When substitutional Zn on the Ru site at the Σ3 (112)[1-10] symmetric tilt grain boundary of CsCl-type RuAl (one solute atom per 0.87 nm²) is calculated with r²SCAN (remark: not checked against measurements; the host has moments that may be an artifact), the minimum segregation energy over all sites, relative to a substitutional site in bulk RuAl (negative if bound) is -0.32 eV.